| formula | space group | method | result |
|---|---|---|---|
| K2ZnBr3Cl | P2_1/m | r2SCAN+rVV10 shifted to the HSE06 gap | n (λ = 589 nm, E at 21° to a) 1.72; b-axis refractive index at 589 nm 1.73; n(589 nm) at 40° from c 1.73 |
| Nb3Mn8Ir | P3m1 | r2SCAN | Nb 4d PDOS at EF (states/eV/Nb atom) 0.83; Mn 3d PDOS at EF (states/eV/Mn atom) 0.57; Ir 5d PDOS at EF (states/eV/Ir atom) 0.58 |
| La4Ni3O10 | Cmce | r2SCAN+U | optical absorption per unit volume of a small spherical particle in water between 400 and 700 nm 7.4 μm²/μm³; optical absorption per unit volume of a small spherical particle in water between 700 and 1350 nm 14 μm²/μm³ |
| Hf6GaBi2 | P-62m | r2SCAN | calculated energy gap 0.00 eV |
| SmPd2Al3 | P6/mmm | r2SCAN | optical absorption per unit volume of a small spherical particle in water between 400 and 700 nm 19 μm²/μm³; optical absorption per unit volume of a small spherical particle in water between 700 and 1350 nm 8.8 μm²/μm³ |
| MgRu2Al10 | Cmcm | r2SCAN | dNN(Ru–Al) 2.54 Å; NN Al–Al separation 2.61 Å; dNN(Mg–Al) 3.04 Å |
| Zr6RuSi2 | P-62m | r2SCAN | ΔHf -0.60 eV per atom |
| Pd9Ge2Bi | P4/mmm | r2SCAN | plasma energy ħω_p 2.93 eV; RMS Fermi velocity 4.59 ×10⁵ m/s; resistivity–mean free path product (ρλ) 27.5 ×10⁻¹⁶ Ω m²; lowest plasma frequency ωp 2.46 eV; highest plasma frequency ωp in any direction 3.14 eV; resistivity × MFP along the best axis 23.7 ×10⁻¹⁶ Ω m² |
| Rb2BaZn2O4 | C2/m | r2SCAN+SOC | spin splitting ΔEVB 0.00 meV; valence-band spin-splitting coefficient α 0.00 eV Å; conduction band spin-splitting energy 0.00 meV; conduction-band spin-splitting coefficient α 0.00 eV Å |
| Cr3RhAs4 | P2/m | r2SCAN | plasma energy ħω_p 3.48 eV; RMS Fermi velocity 4.39 ×10⁵ m/s; resistivity–mean free path product (ρλ) 20.5 ×10⁻¹⁶ Ω m²; lowest plasma frequency ωp 3.35 eV; highest plasma frequency ωp in any direction 3.69 eV; resistivity × MFP along the best axis 17.8 ×10⁻¹⁶ Ω m² |
| Mg2ZnAl3 | R-3m | r2SCAN | principal EFG component Vzz at the Mg site -0.37 ×10²¹ V/m²; electric field gradient asymmetry η at the magnesium nucleus 0.00; unsigned quadrupole coupling constant (QCC) of Mg 1.79 MHz; frequency of the uppermost Mg NQR line 0.538 MHz; principal EFG component Vzz at the Zn site -1.98 ×10²¹ V/m²; electric field gradient asymmetry η at the zinc nucleus 0.00 |
| Hf3Ni2PdAl3 | P-62m | r2SCAN | interband part of Im ε(ω) at a photon energy of 0.5 eV 9.7; interband part of Im ε(ω) at a photon energy of 0.75 eV 38; interband part of Im ε(ω) at a photon energy of 1 eV 30; interband part of Im ε(ω) at a photon energy of 1.25 eV 25; interband part of Im ε(ω) at a photon energy of 1.5 eV 27; interband part of Im ε(ω) at a photon energy of 2 eV 31 |
| Bi2TiO5 | Cmc21 | r2SCAN | B/G 1.02; longitudinal speed of sound 3.54 km s⁻¹; sound velocity vT (shear mode) 2.31 km s⁻¹; Debye-averaged speed of sound 2.53 km s⁻¹; Debye characteristic temperature 302 K; amorphous limit of the lattice thermal conductivity 0.73 W/m·K |
| Tl3La2AcTe6 | C2/m | r2SCAN+rVV10 | dNN(La–Te) 3.24 Å; dNN(Ac–Te) 3.31 Å; dNN(Tl–Te) 3.44 Å |
| Ge2Sb2Se5 | P-3m1 | r2SCAN+rVV10 | average Ge Bader charge 0.72 e; average Sb Bader charge 0.97 e; average Se Bader charge -0.68 e |
| CrCo2Zn | P4/mmm | r2SCAN | unscreened Drude plasma frequency ħω_p 4.34 eV; energy of the lowest plasmon mode 13.68 eV; solar absorptance of an opaque sample 41 %; luminous transmittance T_lum for a 10 nm thin film 14 %; interband ε2 averaged over 800–2500 nm 29 |
| LaPdGeP | P4/nmm | r2SCAN | L* (CIELAB colour) 68; CIELAB a* -3; CIE 1976 b* coordinate -8; C* (CIELAB color) 8 |
| Zr6IrN4 | Cmcm | r2SCAN | reflectance (λ = 450 nm) 46 %; reflectance (λ = 550 nm) 57 %; reflectance (λ = 633 nm) 63 %; reflectance (λ = 650 nm) 63 % |
| PbNiIO6 | P312 | HSE06 | calculated smallest direct band-gap energy Eg,dir 1.74 eV; calculated band gap including spin-orbit coupling 1.68 eV |
| TmMn2 | P6_3/mmc | r2SCAN | elastic constant C11 125 GPa; elastic constant C12 26.5 GPa; elastic constant C13 23.2 GPa; elastic constant C33 128 GPa; elastic constant C44 39.9 GPa |
| TlInGeCl6 | P312 | r2SCAN+rVV10 | average Tl Bader charge 0.80 e; average In Bader charge 1.75 e; average Ge Bader charge 1.19 e; average Cl Bader charge -0.62 e |
| NiRh3Pt | C2/m | r2SCAN | N(EF) 1.32 per eV per atom |
| CdZnTeSe | P3m1 | r2SCAN+SOC | spin splitting ΔEVB 0.00 meV; conduction band spin-splitting energy 6 meV; conduction-band spin-splitting coefficient α 0.52 eV Å |
| LiAcPt2Si2 | P-3m1 | r2SCAN | unscreened Drude plasma frequency ħω_p 4.86 eV; minimum unscreened plasma energy over polarizations 4.40 eV; energy of the lowest plasmon mode 14.16 eV; solar absorptance of an opaque sample 44 %; luminous transmittance T_lum for a 10 nm thin film 31 %; spectral width of the hyperbolic regime 0.00 eV |